Formula	Symmetry	System	Functional	Result	lab value
intermetallic V₂MoNi	P4/mmm	-	WC	density of states within about 0.2 eV of the Fermi level 1.291 states/eV per atom; mean Fermi velocity 2.374 10⁵ m/s	-
molybdenum selenide Mo₂Se	P3̄m1	-	OFR2	density of states within about 0.2 eV of the Fermi level 0.824 states/eV per atom	-
WO2	I41/amd	-	HSE12s	density of states within about 0.2 eV of the Fermi level 0.214 states/eV per atom	-
nickel silicide Ni₅Si	Cmmm	+0.8% isotropic strain within the (001) plane	r2SCAN	density of states within about 0.2 eV of the Fermi level 0.818 states/eV per atom; spin polarisation near the Fermi level -51.55 %; largest spin moment on one atom 0.416 μB	-
intermetallic Nb₆FePd	Pm3̄	-	r2SCAN+rVV10	density of states within about 0.2 eV of the Fermi level 0.715 states/eV per atom	-
Fe3Si2	R-3m	-2.25% biaxial strain in the (0001) plane	OFR2	density of states within about 0.2 eV of the Fermi level 0.530 states/eV per atom; spin polarisation near the Fermi level -69.64 %; largest spin moment on one atom 1.693 μB; energy relative to the unstrained cell 20.80 meV/atom; mean in-plane stress, positive in tension -12.42 GPa	-
D019 Co₃Mo	-	-	AM05	density of states within about 0.2 eV of the Fermi level 0.892 states/eV per atom; spin polarisation near the Fermi level 3.08 %; largest spin moment on one atom 0.254 μB	-
ZrTiTe4	P2/m	+2% uniaxial strain along [001], other dimensions held	HSE06+D3(BJ)	density of states within about 0.2 eV of the Fermi level 0.184 states/eV per atom	-
intermetallic MnAl	P4/mmm	+1.5% strain applied along the [110] axis	BLYP	density of states within about 0.2 eV of the Fermi level 0.541 states/eV per atom; mean Fermi velocity 4.616 10⁵ m/s; spin polarisation near the Fermi level -41.20 %; largest spin moment on one atom 2.205 μB	unstrained MnAl (τ, P4/mmm): ordered moment 1.94 μB (for Mn)
intermetallic MgAg₅	C2/m	-	HISS+SOC	density of states within about 0.2 eV of the Fermi level 0.225 states/eV per atom	-
intermetallic Ti₄IrNi₃	R3̄m	+0.8% isotropic strain within the (0001) plane	LDA	density of states within about 0.2 eV of the Fermi level 1.319 states/eV per atom	-
intermetallic Ba₂Ag₆In	P3̄m1	-	WC	density of states within about 0.2 eV of the Fermi level 0.468 states/eV per atom	-